DFT results

1. Ir(111)-(2×2) with 0.25 ML of O in fcc sites, surface Ir atom (bonded to 9 Ir, and to Ru of the adsorbate; 1.2 Å below the adsorbate-free surface's top heavy atom; one of 2 alike) beside the adsorbed product of the step Ru(EtCp)2 → Ru(EtCp)* + EtCp*, areal coverage of 0.98 per square nanometer: r²SCAN ΔSCF on r²SCAN+rVV10 geometries (remark: its lab check passed, but had no case like this; the product may have lower forms) E_B(Ir 4f7/2) (E_F = 0, calibrated to one experimental line) 60.32 eV, ΔBE(Ir 4f7/2) vs. the substrate peak -0.49 eV, initial-state Ir 4f7/2 chemical shift referenced to the substrate signal -0.50 eV, ΔBE_final(Ir 4f7/2) vs. substrate peak 0.01 eV